Computed values

| Formula | System | Functional | Remark | Result |
|---|---|---|---|---|
| solid Mo(C5H5)(allyl)(CO)2 | molecular crystal, space group P21/c, 8 formula units per primitive cell, hypothetical packing copied from the Cr analogue, an ordered model of a disordered crystal | PBE0-D4//rev-vdW-DF2 | the same calculation in rev-vdW-DF2 missed its lab check on differences between like compounds | static sublimation energy (no vibrations) 85.3 kJ/mol; sublimation enthalpy at 298 K (estimated as the static energy minus 2RT) 80.4 kJ/mol; D4 dispersion part of the static sublimation energy 84.5 kJ/mol |
| solid Ru(C9H11O)(C5H5) (C9H11O has SMILES CCCC([O-])=C1C=CC=C1) | molecular crystal, space group P212121, 4 formula units per primitive cell, hypothetical packing copied from the Fe analogue | rev-vdW-DF2 | this method missed its lab check on differences between like compounds; this functional's sublimation energies depend on the pseudopotentials | static sublimation energy (no vibrations) 116.3 kJ/mol; sublimation enthalpy at 298 K (estimated as the static energy minus 2RT) 111.3 kJ/mol; energy to separate the crystal into unrelaxed molecules 122.9 kJ/mol; energy change of a free molecule on relaxing from its shape in the crystal -6.6 kJ/mol |
| solid Nb(C8H9S)5 (C8H9S has SMILES Cc1cccc(C)c1[S-]) | molecular crystal, space group P-1, 2 formula units per primitive cell | PBE0-D4//rev-vdW-DF2 | the same calculation in rev-vdW-DF2 missed its lab check on differences between like compounds | static sublimation energy (no vibrations) 203.1 kJ/mol; sublimation enthalpy at 298 K (estimated as the static energy minus 2RT) 198.1 kJ/mol; D4 dispersion part of the static sublimation energy 248.0 kJ/mol |
| sublimation Sm(C2H12B2N)3(s) → Sm(C2H12B2N)3(g) (C2H12B2N has SMILES [BH3-][N+]([BH3-])(C)C) | chain structure, space group P21/c, 4 formula units per primitive cell | PBE0-D4//rev-vdW-DF2 | the same calculation in rev-vdW-DF2 missed its lab check on differences between like compounds | static sublimation energy (no vibrations) 113.6 kJ/mol; sublimation enthalpy at 298 K (estimated as the static energy minus 2RT) 108.7 kJ/mol; D4 dispersion part of the static sublimation energy 117.8 kJ/mol |